NaGeAs (P63mc) by r2SCAN+rVV10 -> volume 23.1 Å³ per atom
MgCoSi2 (No. 63) by PBE -> volume 13.9 Å³ per atom